Compound	Symmetry	Case	Functional	Remark	Result
BaNiGe	Cmce	(001) surface, 3.9 Å film	PBEsol	-	surface formation energy 1.03 J/m^2
Sr2Ni3	Cmce	(110) surface, 6.7 Å film	HSE12	-	calculated band gap 0.00 eV
RuIr3Co2	#2	-	PBEsol	not the ground state	magnetization M 0.37 Bohr magnetons per atom
Ta3WMo	#12	(010) facet, 4.5-Å-thick slab	EAM (force field)	-	surface formation energy 2.12 J/m^2
Ti3Mo2Cu	#123	neutral Cu antisite on the Mo site (CuMo), 24-site supercell, all Δμ = 0 relative to the elemental phases	PET-OMat-S (machine-learned potential)	-	energy of formation -0.15 eV
YbPtGe	#62	(001) facet, 3.7-Å-thick slab	HSE06	doubtful: it includes the strain energy of another functional's geometry	surface formation energy 0.98 J/m^2
InAlB2P4	#25	neutral In antisite on the Al site (InAl), 32-site supercell, all Δμ = 0 relative to the elemental phases	HSE06	doubtful: it includes the strain energy of another functional's geometry	energy of formation 1.35 eV
LaScGeO5	#15	-	HSE06	-	ΔHf -3.01 eV per atom
SrPdAuSi2	#119	substitutional Ge on the Si site (GeSi), substituted fraction x = 1/10	PET-OMat-S (machine-learned potential)	-	substitutional energy 0.05 eV
Ba8Mg4AsO11	#5	-	LDA	doubtful: the moment doesn't fit the electron count, so bands are partly filled on this k-mesh	maximum local spin moment 0.153 μ_B
InAl5Sb6	P3m1	-	PBE0	-	calculated maximum bandgap in the neighbourhood of the Fermi energy 2.098 eV; calculated E_LUMO − E_HOMO 2.098 eV
Pb4SnSSe4	C2/m	-	r2SCAN+SOC	doubtful: it includes the strain energy of another functional's geometry	ΔHf -0.53 eV per atom
ScAl5N6	#115	neutral N-site vacancy (VN) (site 2 of 3), 48-site supercell, all Δμ = 0 relative to the elemental phases	PBEsol	doubtful: the cell isn't fully relaxed	energy of formation 5.30 eV
1T'-WTe2	P21/m	sheet, 2 layers	optPBE-vdW	-	density of states within about 0.2 eV of the Fermi energy 0.177 states/eV per atom
Co2Ge	#62	(100) facet, 9.9-Å-thick slab	HISS	-	magnetization M 1.07 Bohr magnetons per atom
LaPdP	#194	-	PET-MAD-S 1.6 (machine-learned potential)	-	V/N 21.1 A^3/atom
ScHfZn2	P4/mmm	(110) surface, 6.9 Å film	SevenNet-l3i5 (machine-learned potential)	-	surface formation energy 1.03 J/m^2
Sc2Te3	Fddd	(001) surface, 12.2 Å film	HSE06	-	calculated band gap 1.33 eV
Zr8Pd5Pt3Sn2Ge2Si4	Cm	-	r2SCAN	-	conduction-band effective mass 0.73 m_0
CaRhCoP2	I-4m2	(100) surface, 5.8 Å film	PBEsol+DMFT	-	maximum long-time d-shell magnetic moment in the paramagnetic phase 0.150 μ_B; max. instantaneous d moment 1.372 μ_B; quasiparticle mass enhancement 1.172
TaNbSn4	#140	-	r2SCAN+SOC	-	density of states within about 0.4 eV of the Fermi energy 0.521 states/eV per atom
HgZn5Se3Te3	#8	substitutional Cl on the Te site (ClTe) (site 2 of 3), substituted fraction x = 1/9	r2SCAN+D3(BJ)-ATM	-	calculated maximum bandgap in the neighbourhood of the Fermi energy 0.959 eV; calculated E_LUMO − E_HOMO 0.000 eV
SrMg6Zn4	#187	-	PBEsol	doubtful	density of states within about 0.4 eV of the Fermi energy 0.366 states/eV per atom
Ti3Al7	#2	-	r2SCAN	-	cell parameter a 3.894 Å; unit-cell edge length b 5.636 Å; c-axis lattice parameter 7.497 Å